Simulation summary

Crystal & Case & Functional & Remark & Result \\
\hline
interstitial In atom in the vicinity of the a-HfO₂/a-In₃GaZn₂O₈ interface & 1.0 Å into the amorphous HfO2 from interface 1, bonded to 4 O at charge +3, bonded to 1 In + 3 O at charge +1 & hybrid DFT (HSE06) & one site in one model & total spin moment in charge state +3 0.00 Bohr magnetons; minimum bond length at the In atom (In–O bond), charge state +3 2.004 Å; IAO-based partial atomic charge on In at total charge +3 1.15 e \\
vacant O site with NH introduced, near the interface of amorphous HfO₂ on amorphous Al₂O₃ & 0.1 Å into the a-Al₂O₃ from interface 1 & hybrid DFT (HSE06) & one site in one model; the passivant doesn't stay bonded at the defect & total spin moment in charge state +6 0.00 Bohr magnetons \\
interstitial H near the HfO₂/GaN(0001) interface & N-face (000-1) GaN/amorphous HfO₂ interface 2, 4.6 Å on the a-HfO₂ side, bonded to 1 O in charge state +1, to 3 Hf in charge state -1 & hybrid DFT (HSE06) & one site in one model & total spin moment in charge state -1 0.00 Bohr magnetons; minimum bond length at the H atom (H–Hf bond), charge state -1 1.991 Å; IAO-based partial atomic charge on H at total charge -1 -0.23 e \\
N vacancy–O complex in the interface region of SiO₂ on Si₃N₄ & 0.7 Å into the a-Si₃N₄ from interface 1 & hybrid DFT (HSE06) & one site in one model & total spin moment in charge state +1 0.00 Bohr magnetons; minimum bond length at the O atom (O–Si bond), charge state +1 1.639 Å; IAO-based partial atomic charge on O at total charge +1 -0.92 e \\